Computed values

Y3Rh2Au (P4/mmm) by DFT (LDA) (remark: doubtful) => density of states within about 0.2 eV of the Fermi level 0.557 states/eV per atom